- zircon-type YCrO$_{4}$ (101), O termination above CrO and 2 O: DFT (r2SCAN) isotropic part of the surface stress tensor (positive for tension) 0.5 N/m
- SnGe7 [P-43m], (100) surface, ending in half a plane of SnGe over 2 Ge: DFT (r2SCAN) isotropic part of the surface stress tensor (positive for tension) 1.4 N/m
- BaDy2NiO5 [Immm], (011) surface, ending in half a plane of Ba over O: r2SCAN+U isotropic part of the surface stress tensor (positive for tension) 1.6 N/m
- SmRuSi (001) [P4/nmm, No. 129], Sm termination above Si: DFT (r2SCAN) isotropic part of the surface stress tensor (positive for tension) 0.9 N/m
- CoMnO$_{3}$ (0001) [R$\bar{3}$, No. 148], Co termination above 3 O: r2SCAN+U isotropic part of the surface stress tensor (positive for tension) -1.1 N/m
- La$_{2}$MgCo (100) [C2/m, No. 12], Mg termination above La: DFT (r2SCAN) isotropic part of the surface stress tensor (positive for tension) 0.0 N/m
- Ba$_{2}$Fe$_{2}$N$_{3}$ (100) [Cmce, No. 64], a half layer of Ba termination above Fe$_{2}$N$_{3}$: DFT (r2SCAN) isotropic part of the surface stress tensor (positive for tension) 0.1 N/m
- FeCo$_{5}$Al$_{6}$ (100) [Cmmm, No. 65], FeCo$_{5}$Al$_{6}$ termination above FeCo$_{5}$Al$_{6}$: DFT (r2SCAN) isotropic part of the surface stress tensor (positive for tension) 0.9 N/m